Computed values

| Formula | Symmetry | System | Method | Remark | E_surf [J/m²] |
|---|---|---|---|---|---|
| scandium zinc silicide (Sc4Zn3Si) | R-3m, #166 | (10-10) facet, film 5.4 angstroms in thickness | r2SCAN+D3(BJ) | doubtful: it includes the strain energy of another functional's geometry | 1.72 |